First-principles data

1. gaseous LiCl, name: lithium chloride: G0W0@ωB97X-D3(BJ)//ωB97X-D3(BJ) (remark: not checked against measurements) binding energy of occupied level 2 counted down from the HOMO, degenerate levels counted once 10.7 eV, binding energy of occupied level 3 counted down from the HOMO, degenerate levels counted once 22.7 eV
2. the reaction ZrF4* + SiI3* → ZrF3* + SiFI3* on Si-terminated ZrSi2(021) (axes c < a < b): r2SCAN+rVV10//rev-vdW-DF2 (remark: this method puts whole depositions too far uphill) Δ_rE for separately adsorbed species 1.00 eV
3. bare TiN(100), adsorbed product of the step Zr(NMe2)4 → Zr(NMe2)3* + NMe2*, coverage 0.86 per nm²: r2SCAN on r2SCAN+rVV10 geometries (remark: the program warned about the relaxation's electronic state; the product may have lower forms) work function of the adsorbate-covered surface 2.28 eV
4. amorphous Al2O3/amorphous InGa3Zn2O8 heterostructure, Ga atom (bonded to 4 O at 1.81 to 1.89 Å; 2.4 Å from the defect's centre; 0.4 Å into the amorphous InGa3Zn2O8 from the interface) at an O vacancy (charge +2; 0.2 Å into the amorphous InGa3Zn2O8 from the interface) in a stack: HSE06 ΔSCF (remark: atoms' shifts narrowly missed their lab check; one small model of the interface; includes a wider rearrangement of the stack) Ga 2p core-electron binding energy shift (ΔCEBE), zeroed at the interior average of the amorphous InGa3Zn2O8 film without the defect 0.60 eV
5. m-hafnia, Lu–Y defect pair (Lu_Hf–Y_Hf), lowest-energy configuration for each charge state: HSE06 hybrid DFT (remark: the pair may not be bound; not checked against measurements) change in charged-state formation energy at E_F = VBM, q = -2, hydrostatic ΔV/V = -1.5% 271 meV, change in charged-state formation energy at E_F = VBM, q = -2, hydrostatic ΔV/V = +1.5% -253 meV, E_form(ε_biax = -2%) − E_form(ε_biax = 0), (001) plane, q = -2, E_F = E_V 624 meV, E_form(ε_biax = +2%) − E_form(ε_biax = 0), (001) plane, q = -2, E_F = E_V -519 meV, change in defect formation energy at -1% strain under uniaxial stress along [100], charge state -2, Fermi level at the VBM 149 meV, change in defect formation energy at +1% strain under uniaxial stress along [100], charge state -2, Fermi level at the VBM -152 meV
6. rutile (titanium dioxide), Al–H defect pair (Al_Ti–H_i), charge -1, spin 1/2, about C1 symmetry, nucleus: O with 3 Ti at 1.88 to 2.04 Å, 2.04 Å from the atom with the most spin: HSE06 hybrid DFT smallest-magnitude principal value of the ¹⁷O hyperfine tensor 0.58 MHz, principal component of A(¹⁷O) with the second-largest magnitude 7.42 MHz, ¹⁷O A-tensor eigenvalue of largest magnitude 8.86 MHz, core-polarization contribution to the ¹⁷O isotropic hyperfine coupling constant -1.03 MHz
7. reaction CoCp(CO)2* → CoCp(CO)* + CO* on Co/Si-terminated CoSi(100) precovered with 20.5 Co per nm², 1.56 nm² of surface per periodic cell: harmonic transition-state theory on r2SCAN+rVV10//rev-vdW-DF2 (remark: the same calculation in rev-vdW-DF2 missed its lab check on clean surfaces' barriers; the energy of spin polarization is rev-vdW-DF2's; a pose with a barely broken bond is lower; an adsorbate's ring lies on the surface, and has nearly left its metal; an adsorbed state may be short-lived; it may split as it lands; no saddle was found on the path; the slab's lower magnetic state isn't used; may be too fast, as any rise to the separated fragments isn't counted) log10(k_1/s⁻¹), forward step, T = 200 °C 13.0, log10(k_1/s⁻¹), forward step, T = 300 °C 13.1, log10(k_1/s⁻¹), forward step, T = 400 °C 13.1
8. AlN(10-10) surface with each top-layer Al capped by one OH and each top-layer N by one H, band of the O-H stretch of weakly hydrogen-bonded OH bonded to Al (4 modes per cell) at the reacting site before the step O-H* + HfCl4 → O-HfCl3* + HCl, cell covering 0.9 square nanometres: DFT (PBEsol) average bond length for the stretching mode 0.977 angstrom
9. an O vacancy with added F near the interface of orthorhombic Hf0.5Zr0.5O2(100) on amorphous Al2O3, 0.0 Å into the amorphous Al2O3 from interface 1: TASK (remark: one site in one model; a metastable level in HSE06; the same calculation in HSE06 missed its lab check) Fermi energy, from the orthorhombic Hf0.5Zr0.5O2 VBM, at which charge states +1 and 0 are equally stable 4.83 eV, Fermi energy, from the orthorhombic Hf0.5Zr0.5O2 VBM, at which charge states 0 and -1 are equally stable 5.05 eV
10. a-SiO2 with 4.1 surface OH sites per nm², etch step (*O)SiF3 + CHF3(g) → *OCHF2 + SiF4(g) (CHF3 breaking the last Si-O back bond; once the site has reacted with 2 HF), at the Si atom initially coordinated to three F at 1.56, 1.57 and 1.57 Å and one O at 1.60 Å, breaking the 1.60 Å bond, 1.45 nm² supercell: r2SCAN+rVV10 (remark: one patch of a glass that a learned potential made; one site of one small amorphous model; the saddle may be that of another motion; the surface is metastable, as it has a lower form) Si-F distance at the transition state (a bond that the reaction forms) 1.66 Å, O-C distance at the transition state (a bond that the reaction forms) 2.48 Å, scissile F–C bond length in the transition structure 2.65 angstrom, scissile Si–O bond length in the transition structure 1.67 angstrom
11. alpha-quartz GeO2 [P3121], Mo migration by the interstitial mechanism, path: the lowest for long-range travel along one line, charge +2: HSE06 hybrid DFT (remark: a rival form or path lies close; the supercell may bias an open shell's anisotropy; not checked against measurements) strain derivative of the migration barrier for biaxial strain in the (001) plane (tensile positive) 29 meV/%, minimum strain derivative of the migration barrier over orientations, uniaxial stress along [100] (tensile strain positive) 8 meV/%, largest (most positive) strain coefficient of the migration energy among orientations, under uniaxial tension along [100] 17 meV/%
12. antipolar orthorhombic (Pbca) ZrO2 with La on 3.12% of the cation sites and H on 1.56% of the anion sites, stress-free, one quasi-random Zr31LaO63H cell: r2SCAN+rVV10 average Bader charge per La atom 2.12 e, average Bader charge per Zr atom 2.69 e, average Bader charge per O atom -1.34 e, average Bader charge per H atom -0.63 e
13. Al7BN8 [No. 8], Pd-on-B substitution (Pd_B), chemically ordered alloy: r2SCAN with HSE06 band edges (remark: less sure for a partly filled d or f shell; the host's gap may be too narrow) (+1/0) defect level above the top of the valence band 1.27 eV, (+1/0) defect level below the bottom of the conduction band 3.81 eV, (0/-1) defect level above the top of the valence band 2.16 eV, (0/-1) defect level below the bottom of the conduction band 2.92 eV, (-1/-2) defect level above the top of the valence band 3.06 eV, (-1/-2) defect level below the bottom of the conduction band 2.02 eV
14. wurtzite ZnO(10-10) bearing 11.9 F per nm² after fluorination, surface Zn atom (bonded to O and 2 F, and to O of the adsorbate; 0.3 Å below the adsorbate-free surface's top heavy atom) beside intact adsorbed hexafluoroacetylacetone (enol), adsorbed at an areal density of 0.75/nm²: r2SCAN ΔSCF on r2SCAN+rVV10 geometries (remark: its lab check passed, but had no case like this; the surface is metastable, as it has a lower form; its calibration, in a metal, may not carry over; at best metastable, as a reacted form is lower; a bond of the surface opens) BE(Zn 2p3/2) relative to E_vac of the surface prior to adsorption (single-line experimental calibration) 1028.58 eV
15. reaction Al(CH3)2Cl* → Al(CH3)Cl* + CH3* on Al-terminated γ-TiAl(110) precovered with 4.4 N(CH3)2 per nm², 1.37 nm² of surface per periodic cell: harmonic transition-state theory on r2SCAN+rVV10//rev-vdW-DF2 (remark: the same calculation in rev-vdW-DF2 missed its lab check on clean surfaces' barriers; the slab's lower magnetic state isn't used; may be too fast, as any rise to the separated fragments isn't counted) log10(k_1/s⁻¹), forward step, T = 200 °C 0.6, log10(k_1/s⁻¹), forward step, T = 300 °C 2.2, log10(k_1/s⁻¹), forward step, T = 400 °C 3.2, log10 of the reactive sticking coefficient at 300 °C, neglecting site blocking by the layer -10.1
16. nickel [No. 225], free-standing (100) slab, 1.73 nm thick,, 10-layer slab at 300 K, current in the [001] direction: r2SCAN on rescaled PBEsol geometries (remark: not checked against measurements; a lower magnetic state may have been missed) Sharvin conductance per width G_Sh/W at a Fermi-level offset of -0.2 eV 31.6 G₀/nm, Sharvin conductance per width G_Sh/W at a Fermi-level offset of -0.1 eV 32.1 G₀/nm, Sharvin conductance per width G_Sh/W at a Fermi-level offset of +0.1 eV 35.4 G₀/nm, Sharvin conductance per width G_Sh/W at a Fermi-level offset of +0.2 eV 32.5 G₀/nm
17. the aqueous oxidation of the Ge-Ge bond of GeH3-GeH3 (a cluster model of germanium) by peracetic acid, 3 further explicit waters, etchant at 1 mol/L, one-step oxidation: ωB97M-V/SMD//B3LYP-D4 (remark: this method missed its lab check; B3LYP-D4 and ωB97M-V disagree, so the saddle may be misplaced; probably too high, as this functional overestimates saddles with a long O-O bond; ωB97M-V's barriers for Ge and SiGe are far above those from measured etch rates) log10 of the per-bond transition state theory rate in s⁻¹ at 25 °C in 1 M etchant -14.1, log10 of the bimolecular Eyring rate constant per bond (L mol⁻¹ s⁻¹, 25 °C, dilute limit) -14.1
18. In-Zn-O in the amorphous phase (In:Zn at. ratio 5:1), O atom (bonded to 3 In and 1 Zn; 2.65 Å from the defect) at interstitial H (charge -1; as a hydroxyl; nearest metals Zn at 2.5 Å, In at 2.6 Å, In at 2.9 Å, In at 2.9 Å and In at 3.0 Å): r2SCAN meta-GGA (remark: not checked against measurements; a learned potential made the glass; it may ionize in a larger cell; metals trap two of the electrons, and in HSE06 such forms are almost never as stable as charge +1; without the cell's charged background, about 0.2 eV higher per unit of positive charge; with the core hole its sign may differ) O 1s XPS binding energy shift (initial-state approximation) referenced to the mean of all O sites in the defect-free film 0.00 eV, initial-state ΔBE(O 1s) vs. the same atom without the defect -0.35 eV
19. aluminum arsenide [No. 216], stretched equally in all directions within (111), thickness unconstrained: r2SCAN meta-GGA energy relative to the unstrained crystal at 12% in-plane biaxial strain 274.1 meV atom⁻¹, energy relative to the unstrained crystal at 14% in-plane biaxial strain 355.2 meV atom⁻¹, energy relative to the unstrained crystal at 16% in-plane biaxial strain 441.4 meV atom⁻¹, energy relative to the unstrained crystal at 18% in-plane biaxial strain 531.3 meV atom⁻¹, energy relative to the unstrained crystal at 20% in-plane biaxial strain 623.6 meV atom⁻¹, energy relative to the unstrained crystal at 22% in-plane biaxial strain 717.3 meV atom⁻¹
20. aqueous conversion of [In(C3H4N2)2(OH)(H2O)3]²⁺ (octahedral, singlet, ligand bound by 2 ring N, protonated at ring N ×2) to [In(C3H4N2)2(OH)(H2O)4]²⁺ (pentagonal bipyramidal, singlet, ligand bound by 2 ring N, protonated at ring N ×2), balanced by liquid water; ligand, in any protonation state: pyrazole: ωB97M-V/SMD//B3LYP-D4 with no outer waters (remark: not checked against measurements) standard Gibbs energy change (ΔG°, 25 °C) 18.3 kJ/mol
21. amorphous mixed oxide of indium, gallium and zinc in the atomic proportions 1:3:6, Ga atom (neighbours O at 1.86, 1.87 and 1.91 Å; nearest metal Zn at 3.03 Å; 2.13 Å from the defect) with the most spin in its sphere at an O vacancy holding one H (charge 0; as H on metal; the missing O was bonded to 1 In, 1 Ga and 1 Zn; nearest metals Ga at 2.1 Å, Zn at 2.2 Å, In at 2.2 Å, Zn at 3.3 Å and Zn at 3.5 Å): r2SCAN meta-GGA (remark: a learned potential made the glass; it may ionize in a larger cell; this form is never the stable one in HSE06) s-projected atomic spin population (PAW sphere) 0.191 electrons, p-projected spin density integrated over the atomic PAW sphere 0.132 electrons, spin-up minus spin-down d occupation in the atom's PAW sphere -0.003 electrons
22. V_O near the m-HfO2(001)/a-SiO2 interface, distance from interface 1 into the amorphous SiO2: 2.0 Å: r2SCAN meta-GGA (remark: one site in one model; a nearby site is lower; a lower state of another sort isn't counted; the same calculation in HSE06 missed its lab check) thermodynamic transition level ε(+2/0) referenced to the valence band maximum of monoclinic HfO2 3.36 eV
23. aqueous oxidation of the Ge-Ge bond of Ge(OGeH3)(GeH3)2-GeH3 (a cluster model of germanium under its native oxide) by HO2⁻, explicit solvation by 3 extra waters, 1 molar etchant, oxidation in more than one elementary step: ωB97M-V/C-PCM//B3LYP-D4 (remark: this method missed its lab check; ωB97M-V's barriers for Ge and SiGe are far above those from measured etch rates) largest free energy barrier at 25 °C measured from the reactants or any preceding minimum 70.9 kJ/mol, log10 of the per-bond transition state theory rate in s⁻¹ at 25 °C in 1 M etchant 0.4
24. isolated Nb adatom at the B-type step (triangular microfacet) on Ir(111): transition-state theory on r2SCAN+rVV10 (remark: this method missed its lab check on barriers; the program warned about an electronic state) rate constant k(25 °C) per path for terrace hops 16000 s⁻¹, rate constant k(100 °C) per path for terrace hops 730000 s⁻¹, rate constant k(250 °C) per path for terrace hops 5.8e+07 s⁻¹, rate constant k(400 °C) per path for terrace hops 6.5e+08 s⁻¹